First-principles data

Task: estimate the ωB97M-V//ωB97X-D3(BJ) result for gaseous Zr(O)H (name: hydridooxozirconium).
Answer: change in cation energy upon geometry optimization from the neutral structure -0.09 eV and E(anion, optimized) − E(anion, neutral geometry) -0.02 eV

Q: What does HSE06 hybrid DFT give for a Zn-on-Ga antisite defect paired with a Si-on-Ga substitution in monoclinic IGZO (P2/m, no. 10) (Ga and Zn ordered in rows, charge +1, spin 1/2, about C1 symmetry, nucleus: O with 1 Zn at 1.97 Å and 3 In at 2.16 to 2.18 Å, 2.88 Å from the atom with the most spin)?
A: The ¹⁷O HFC principal value Aii (lowest in magnitude) is 2.54 MHz, the ¹⁷O HFC principal value Aii (second largest in magnitude) is 2.67 MHz, the principal component of A(¹⁷O) with the largest absolute value is -17.9 MHz and the core-polarisation term of the isotropic ¹⁷O HFCC is 5.72 MHz.

Q: What does r2SCAN on r2SCAN+rVV10 geometries give for the adsorbed product of the step Si-H* + Hf(NEtMe)4 → Si-Hf(NEtMe)3* + HNEtMe on H–Si(100)(2×1) with one Si–H bond per dimer atom (coverage 0.85 per nm²) (remark: the product may have lower forms)?
A: The adsorbate-induced vacuum level shift relative to the adsorbate-free surface is -0.88 eV.

Q: What does rev-vdW-DF2//r2SCAN+rVV10 give for the reaction phenol → C6H5O* + H* (by C-H scission) on bare Mo(110) (1.12 nm² cell) (remark: not checked against measurements)?
A: The reaction energy from the separated reactants to the adsorbed products is -2.64 eV.

Q: What does CCSD(T)//ωB97X-D3(BJ) give for the gas-phase dissociative electron attachment e⁻ + AlH2(NEtMe) → AlH2 + NEtMe⁻ (remark: not checked against measurements)?
A: The thermodynamic energy threshold E_thr at 0 K is 3.47 eV.

Task: estimate the rev-vdW-DF2 result for the sublimation 1/2 In2I6(s) → InI3(g) (molecular crystal, space group P21/c, 2 formula units per primitive cell, hypothetical packing copied from the Ga analogue) (remark: this method missed its lab check on differences between like compounds; the real compound may be bridged, and far less volatile).
Answer: ΔZPE of sublimation -1.3 kJ/mol

Task: estimate the r2SCAN+rVV10 result for Pbca ZrO2 doped with 6.25% Al on the cation sublattice, with 1.56% charge-compensating plus 3.12% uncompensated vacancies on the O sublattice (stress-free, one quasi-random Zr30Al2O61 cell).
Answer: effective coordination number of Al 4.9, average length of bonds to Al 1.904 angstrom, effective coordination number of Zr 6.5, average length of bonds to Zr 2.140 angstrom, effective coordination number of O 3.3 and average length of bonds to O 2.121 angstrom

Q: What does LC-ωPBE-D3(BJ)/SMD//B3LYP-D4 give for the aqueous cleavage of the Si-O bond of Si(C2H5)(OH)2-OSiH3 (a cluster model of a low-k film or a silane's monolayer) by HF with H3O⁺ (3 further explicit waters, etchant at 1 mol/L, its parts already together, associative path) (remark: this method missed its lab check)?
A: The G_rel of the reactant complex (RC) at 25 °C, with the infinitely separated reactants set to zero is 15.1 kJ/mol, the first transition-state Gibbs energy referenced to infinitely separated reactants (silicon–fluorine bond formation and 3 hydrogen transfers, 25 °C) is 67.8 kJ/mol, the ΔG of the first intermediate (adduct) vs. separated reactants at 25 °C is 34.0 kJ/mol, the ΔG of TS2 vs. separated reactants (H transfer, 25 °C) is 54.8 kJ/mol, the G_rel of intermediate 2 (adduct, 25 °C, reference: reactants at infinite separation) is 46.7 kJ/mol and the Gibbs free energy of TS3 (Si-O bond cleavage and H transfer) relative to the separated reactants at 25 °C is 54.1 kJ/mol.

Q: What does r2SCAN+rVV10 give for the reaction Ta-O + H2O → Ta-OH + H-O of one molecule with one Ta-O bond in Ta2O5 with an amorphous structure (at one 2.07 Å bond picked as typical, with the attacked Ta bonded to 6 O, and the leaving O to 3 Ta at angles of 106° and 106° to the bond) (remark: this method missed its lab check on reaction energies; a learned potential made the glass; other bonds change too; the search is unsure in glasses with a metal; the attacked bond doesn't fully break)?
A: The reaction energy relative to the gas-phase molecule and the pristine glass (negative = exothermic) is 0.42 eV.

Task: estimate the r2SCAN+rVV10 result for the reaction [C5HF6O2]* + HfCp(NMe2)3 → NMe2* + [C5HF6O2]Hf(C5H5)(NMe2)2* (HfCp(NMe2)3 = (cyclopentadienyl)tris(dimethylamido)hafnium) at a full inhibitor layer of hexafluoroacetylacetone (enol) (bound by Hhfac → C5HO2F6* + ½ H2; 2.7 per nm²) on bare Cu(111) (1.48 nm² cell) (remark: not checked against measurements; from a constrained structure, not a true saddle).
Answer: transition-state energy relative to the separated reactants 1.63 eV and barrier height measured from the adsorbed state 2.31 eV

Task: estimate the ωB97M-V//ωB97X-D3(BJ) result for the gas-phase ion-pair formation e⁻ + MoCl3(OEt) → MoCl3⁻ + OEt⁺ (rearranged) + e⁻ (remark: not checked against measurements).
Answer: thermodynamic energy threshold E_thr at 0 K 6.95 eV

Task: estimate the HSE06 (relaxed in HSE06) result for N_O in amorphous In-Ga-Zn-O (In:Ga:Zn = 1:2:1) (at an O site originally bonded to Ga at 1.86 Å, In at 2.06 Å, In at 2.16 Å) (remark: a learned potential made the glass; not checked against measurements, and a related check on crystals missed; one site in one model; may include the glass's own relaxation).
Answer: (+/0) level's depth below the conduction band minimum 1.10 eV, (0/-) level's depth below the conduction band minimum 0.79 eV, (+/-) level relative to the valence band maximum 1.81 eV, (+/0) level relative to the valence band maximum 1.65 eV and (0/-) level relative to the valence band maximum 1.96 eV

Task: estimate the r2SCAN meta-GGA result for wurtzite AlN with Ca on 12.5% of the cation sites and Zr on 12.5% of the cation sites (stress-free, one quasi-random Al36Ca6Zr6N48 cell, uniform polarization reversal through the layered hexagonal structure) (remark: not checked against measurements).
Answer: energy barrier for polarization reversal 180.0 meV per formula unit, energy of the switched state referenced to the as-built state, dopants staying on the same sites -9.2 meV per formula unit and Ps along c (ΔP/2) 115.4 μC/cm2

Q: What does LAK ΔSCF on r2SCAN geometries give for an In atom (neighbours O at 2.06, 2.12, 2.13, 2.19 and 2.24 Å; nearest metal In at 3.23 Å; 2.27 Å from the defect) at an O vacancy (charge +2; the missing O was bonded to 3 In and 1 Zn; nearest metals Zn at 2.3 Å, In at 2.3 Å, In at 2.4 Å, In at 2.7 Å and Zn at 3.1 Å) in amorphous indium gallium zinc oxide with an atomic ratio of In:Ga:Zn = 10:1:1 (remark: not checked against measurements; a learned potential made the glass; without the cell's charged background, about 0.2 eV higher per unit of positive charge)?
A: The In 3d XPS binding energy shift vs. the mean over In atoms in the defect-free film is 0.49 eV.

Q: What does harmonic transition-state theory on RPBE//rev-vdW-DF2 give for the reaction Ni(acac)2* → Ni(CH3C(O)CC(CH3)O)(acac)* + H* on Al/Ni-terminated NiAl(110) precovered with 21.9 Ni per nm² (1.64 nm² cell, acac: acetylacetonate) (remark: the surface itself rearranges; may include the slab's own magnetism; the program warned about an electronic state; may be too fast, as any rise to the separated fragments isn't counted)?
A: The log10 of the reaction probability per incident gas molecule at 300 °C is -18.1.

Task: estimate the B2GP-PLYP-D3(BJ)//ωB97X-D3(BJ) result for the gas-phase dissociation AlMe2(OtBu) → AlMe(OtBu) + CH3 (remark: not checked against measurements).
Answer: energy required to break the bond at T = 0 K 3.44 eV

Task: estimate the HSE06-D3(BJ)//r2SCAN+rVV10 result for the reaction H* + H* → H2(g) (recombinative desorption) at the two atoms of one dimer (Si-H and Si-H) on H:Si0.5Ge0.5(001)-2×1 (2.46 nm² cell) (remark: r2SCAN+rVV10 missed its lab check on barriers; one random arrangement of the alloy).
Answer: activation energy 2.62 eV and energy barrier of the reverse surface reaction, from adsorbed products 0.57 eV

Q: What does ωB97X-D3(BJ) give for the transition state for the gas-phase protolysis reaction MoO2I2 + HCl → MoO2ClI + HI (singlet path)?
A: The r(Mo–I) for the bond being broken is 2.86 angstrom, the Mayer bond order of the scissile molybdenum–iodine bond is 0.62, the r(H–Cl) for the bond being broken is 1.71 angstrom, the Mayer bond order of the scissile hydrogen–chlorine bond is 0.30, the r(Mo–Cl) for the bond being formed is 2.48 angstrom and the Mayer's bond order for the nascent molybdenum-chlorine bond is 0.67.

Task: estimate the r2SCAN+rVV10 result for H-adsorbed diamond(100) (θ = 15.8 H/nm², clean starting surface: 2×1, symmetric dimers) (1.01 nm² cell) (remark: r2SCAN+rVV10's magnetism here may be an artefact).
Answer: mean Bader charge before modification of surface C bonded to 1 H of the added atoms -0.04 e, Q_Bader (mean, after modification) of surface C bonded to 1 added H 0.01 e, mean interatomic distance, prior to modification, along the C–C back bonds that stay intact, for surface C binding 1 added H 1.469 angstrom and avg. C-C back bond length, modified surface, intact bonds, surface C with 1 added H 1.566 angstrom

Q: What does ωB97M-V//ωB97X-D3(BJ) give for the gas-phase dissociation SiF3Br⁻ → SiF3 + Br⁻ (remark: not checked against measurements)?
A: The E_diss at 0 K is 1.39 eV.

Q: What does r2SCAN-D4//PBE0-D3(BJ) give for the gas-phase reaction HfCl2(OiPr)2 → HfCl2(OiPr) + OiPr (remark: not checked against measurements)?
A: The ΔH_diss(298 K) of the bond is 492.0 kJ/mol.

Task: estimate the r2SCAN meta-GGA result for an O dangling bond (backed by one Si) with Cl in place of the O near the interface of SiO2 on Si(001) (model 3) (5.4 Å into the amorphous SiO2 from interface 1) (remark: one site in one model; shallow levels aren't counted).
Answer: Fermi-level-independent charge state within the band gap of Si 0.00 e

Q: What does r2SCAN+rVV10 give for the Ruddlesden-Popper phase Sr3Ti2O7 ((001) film at -3% biaxial strain, space group Ccce) (remark: not checked against measurements)?
A: The effective coordination number of Ti is 5.9, the maximum Ti displacement from the ideal position is 0.03 angstrom and the maximum O displacement from the ideal position is 0.23 angstrom.

Task: estimate the PBEsol ΔSCF on r2SCAN+rVV10 geometries result for a C atom (in a molecule with no bond to the surface; bonded to H, 2 C and Hf; one of 5 alike) of intact adsorbed HfCp(NMe2)3 on amorphous SiO2 with a surface OH density of 4.1 nm⁻² (coverage 0.69 per nm²) (remark: not checked against measurements; one small patch, and a learned potential made the glass; the surface is metastable, as it has a lower form; at best metastable, as a reacted form is lower).
Answer: C 1s core-level shift with respect to C bound to H, 2 C and Hf in gas-phase CpHf(NMe2)3 0.60 eV

Task: estimate the B2GP-PLYP-D3(BJ)//ωB97X-D3(BJ) result for the ionizing electron–HfO(OH) collision in the gas phase that yields the HfO cation, a neutral OH fragment and 2 free electrons (remark: not checked against measurements).
Answer: thermodynamic energy threshold E_thr at 0 K 12.47 eV

Task: estimate the HSE06 (relaxed in HSE06) result for O vacancy in amorphous In–Ga–O with a cation ratio In:Ga of 1:2 (180-atom sample no. 3, Fermi level at the conduction band minimum, against ½O2) (remark: a learned potential made the glass; not checked against measurements).
Answer: ΔEf(min) + ΔEm(long-range) for charge state +2 3.72 eV

Task: estimate the r2SCAN ΔSCF on r2SCAN+rVV10 geometries result for a surface Hf atom (bonded to 5 O, and to F of the adsorbate; 1.3 Å below the adsorbate-free surface's top heavy atom) beside reacted F2 (split into 2 × F (on Hf)) on amorphous HfO2 with a surface OH density of 6.7 nm⁻² (coverage 0.84 per nm²) (remark: its lab check passed, but had no case like this; one small patch, and a learned potential made the glass; other products may be lower; less sure for a transition metal in a compound).
Answer: XPS chemical shift of Hf 4f7/2 from the substrate component 0.86 eV, initial-state contribution to the Hf 4f7/2 core-level shift relative to the substrate peak 0.32 eV and relaxation contribution to the Hf 4f7/2 chemical shift with respect to the substrate peak 0.54 eV

Q: What does r2SCAN-D4/SMD//B3LYP-D4 give for the aqueous-phase oxidation of Ge(SiH3)(OH)2-SiH3 (a model cluster for SiGe) with H2O2 at the Ge-Si bond (2 further explicit waters, etchant at 1 mol/L, multistep oxidation) (remark: this method missed its lab check)?
A: The G_rel of the reactant complex (RC) at 25 °C, with the infinitely separated reactants set to zero is 9.1 kJ/mol, the free energy of INT1 (bond still intact) relative to isolated reactants at 25 °C is 67.4 kJ/mol, the Gibbs energy of the second intermediate relative to the separated reactants (with the bond whole, 25 °C) is 54.5 kJ/mol, the Gibbs energy of the third transition state relative to the separated reactants (Ge-O forms, Ge-Si breaks, O-O breaks and 3 H transfers, 25 °C) is 53.9 kJ/mol and the free energy of the product complex with respect to the isolated reactants at 25 °C is -438.6 kJ/mol.

Task: estimate the harmonic transition-state theory on optB88-vdW//rev-vdW-DF2 result for the elementary step SiH3F* + * → SiH3* + F* on C54-TiSi2(111) with Si termination (remark: the same calculation in rev-vdW-DF2 missed its lab check on barriers; the saddle has no imaginary mode on a rigid slab).
Answer: base-10 logarithm of the forward reaction rate constant in s⁻¹ at 200 °C 6.6, base-10 logarithm of the forward reaction rate constant in s⁻¹ at 300 °C 7.6, base-10 logarithm of the forward reaction rate constant in s⁻¹ at 400 °C 8.2, log10 of the site-normalized backward rate constant in s⁻¹ at unit coverages, 300 °C 7.6 and log10 of the reaction probability per incident gas molecule at 300 °C -5.0

Task: estimate the ωB97M-V/SMD//B3LYP-D4 result for the aqueous oxidation of the Si-H bond of SiH(GeH3)2-H (a cluster model of SiGe) by H2O2 (3 further explicit waters, etchant at 1 mol/L, multistep oxidation) (remark: this method missed its lab check).
Answer: electronic energy of the reactant complex relative to the isolated reactants -23.9 kJ/mol, electronic energy of the first transition state (Si–O bond formation with 2 hydrogen transfers) with respect to the isolated reactants 56.6 kJ/mol, adduct-intermediate electronic energy measured from the reactants at infinite separation 56.2 kJ/mol, electronic energy of the second transition state relative to the separated reactants (H-O forms, Si-H breaks and O-O breaks) 99.9 kJ/mol and ΔE_elec of the product complex vs. separated reactants -448.1 kJ/mol

Task: estimate the a collision-limit estimate on r2SCAN-D4//PBE0-D3(BJ) result for the gas-phase reaction SiCl3 → SiCl2 + Cl (remark: not checked against measurements).
Answer: upper bound on log10(k∞/s⁻¹) at 200 °C -17.4, upper bound on log10(k∞/s⁻¹) at 300 °C -11.5 and upper bound on log10(k∞/s⁻¹) at 400 °C -7.3

Task: estimate the B3LYP-D4/C-PCM result for Si–O hydrolysis (cluster: Si(OH)3-OSiF3, model for: SiO2, reagent and solvent: water) (3 further explicit waters, in pure water, associative path) (remark: this method missed its lab check).
Answer: Gibbs energy change at 25 °C on going from the structure at the foot of the ωB97M-V barrier to the one at its top 67.7 kJ/mol